Simulation summary

At the CCSD(T)//ωB97X-D3(BJ) level, the gas-phase dissociative ionization e⁻ + InMe2(NSi2H6) → InMe(NSi2H6)⁺ + CH3 + 2 e⁻ (remark: not checked against measurements) shows a thermochemical threshold E_th(0 K) of 9.06 eV.

At the CCSD(T)//ωB97X-D3(BJ) level, the reaction GaCl(PH3)(g) + e⁻ → Ga(PH3)(g) + Cl⁻(g) (remark: not checked against measurements) shows a thermochemical threshold E_th(0 K) of 1.14 eV.

At the r2SCAN-D4//ωB97X-D3(BJ) level, the gas-phase dissociative ionization e⁻ + SnMeBr → SnBr⁺ + CH3 + 2 e⁻ (remark: not checked against measurements) shows a thermochemical threshold E_th(0 K) of 9.31 eV.

At the B2GP-PLYP-D3(BJ)//ωB97X-D3(BJ) level, F-atom loss on electron ionization of gaseous HfF4(AsH3) (products: HfF3(AsH3)⁺ + F + 2 e⁻) (remark: not checked against measurements) shows a thermochemical threshold E_th(0 K) of 13.05 eV.

At the PBE0-D3(BJ)//ωB97X-D3(BJ) level, the gas-phase dissociative ionization e⁻ + Mo(O)EtCl → Mo(O)Et + Cl⁺ + 2 e⁻ (remark: not checked against measurements; a ground state's spin is unsure) shows a thermochemical threshold E_th(0 K) of 17.49 eV.

According to B2GP-PLYP-D3(BJ)//ωB97X-D3(BJ), the gas-phase dissociative ionization e⁻ + PhEt → CH2Ph + CH3⁺ + 2 e⁻ (parent molecule: ethylbenzene) (remark: this method's mean absolute error is over its lab check's limit; spin-contaminated) has a thermochemical threshold E_th(0 K) of 13.13 eV.

At the ωB97M-V//ωB97X-D3(BJ) level, the gas-phase dissociative ionization e⁻ + La(OMe)2 → La(OMe) + OCH3⁺ (rearranged) + 2 e⁻ (remark: not checked against measurements) shows a thermochemical threshold E_th(0 K) of 11.71 eV.

At the ωB97M-V//ωB97X-D3(BJ) level, the gas-phase ion-pair dissociation e⁻ + CHF2CHF2 → CHF2CF2⁺ + H⁻ + e⁻ (parent molecule: 1,1,2,2-tetrafluoroethane) (remark: not checked against measurements) shows a thermochemical threshold E_th(0 K) of 12.40 eV.

According to PBE0-D3(BJ)//ωB97X-D3(BJ), the gas-phase dissociative electron attachment e⁻ + MgCl(NMe2) → Mg(NMe2)⁻ + Cl (remark: not checked against measurements) has a thermochemical threshold E_th(0 K) of 3.54 eV.

At the ωB97M-V//ωB97X-D3(BJ) level, the reaction YCl2Br(g) + e⁻ → YCl2⁻(g) + Br(g) (remark: not checked against measurements) shows a thermochemical threshold E_th(0 K) of 3.02 eV.

At the PBE0-D3(BJ)//ωB97X-D3(BJ) level, the gas-phase dissociative electron attachment e⁻ + AlI2 → AlI⁻ + I (remark: not checked against measurements) shows a thermochemical threshold E_th(0 K) of 1.25 eV.

According to CCSD(T)//ωB97X-D3(BJ), the gas-phase dissociative ionization e⁻ + AgCl(C2H4) → AgCl + C2H4⁺ + 2 e⁻ (remark: not checked against measurements) has a thermochemical threshold E_th(0 K) of 11.64 eV.

At the B2GP-PLYP-D3(BJ)//ωB97X-D3(BJ) level, the gas-phase dissociative electron attachment e⁻ + GeMe3(NC4H8) → GeMe3 + NC4H8⁻ (ligand: pyrrolidino) (remark: not checked against measurements) shows a thermochemical threshold E_th(0 K) of 2.76 eV.

According to r2SCAN-D4//ωB97X-D3(BJ), the gas-phase dissociative electron attachment e⁻ + HfCp(NH2)3 → Hf(NH2)3 + Cp⁻ (remark: not checked against measurements) has a thermochemical threshold E_th(0 K) of 2.42 eV.

At the r2SCAN-D4//ωB97X-D3(BJ) level, the gas-phase dissociative electron attachment e⁻ + W(NtBu)2(NMe2) → W(NtBu)2⁻ + NMe2 (remark: not checked against measurements) shows a thermochemical threshold E_th(0 K) of 2.61 eV.

According to B2GP-PLYP-D3(BJ)//ωB97X-D3(BJ), the gas-phase ion-pair formation e⁻ + SiH2(iPr) → SiH(iPr)⁺ + H⁻ + e⁻ (remark: not checked against measurements) has a thermochemical threshold E_th(0 K) of 10.19 eV.